Simulation summary

| compound | space group | theory | excess of the least direct gap over the band gap by DD-r2SCANH [eV] |
|---|---|---|---|
| Ag2Ga2Te3Se | C2 | DD-r2SCANH with spin-orbit coupling | 0.00 |
| orthorhombic HgIn2GaSnP5 | C2221 | DD-r2SCANH with spin-orbit coupling | 0.00 |
| rhombohedral tellurium hexafluoride (TeF6) | R-3 | DD-r2SCANH with spin-orbit coupling | 0.13 |
| monoclinic Ca3Sc4O9 | C2/m | DD-r2SCANH | 0.18 |
| GaAlO3 | R3c | DD-r2SCANH with spin-orbit coupling | 0.08 |
| delafossite AgScO2 | R-3m | DD-r2SCANH with spin-orbit coupling | 0.67 |
| Be3Hf2O7 | P-421m | DD-r2SCANH with spin-orbit coupling | 0.00 |
| InGa3Te4 | R3m | DD-r2SCANH with spin-orbit coupling | 0.08 |